DFT results

Q: What does DFT-LDA give for hexagonal Al3FeHf3Pt2 (P-62m) (remark: doubtful)?
A: The density of states within about 0.2 eV of the Fermi level is 0.533 states/eV per atom.